Simulation summary

- SrMg<sub>5</sub>P<sub>4</sub> [No. 164]: TPSS calculated E<sub>g</sub> (direct) 2.053 eV
- Ag<sub>2</sub>CdSiSSe<sub>3</sub> [No. 8], +1% biaxial strain in the (001) plane: GGA-PBEsol calculated E<sub>g</sub> (direct) 0.455 eV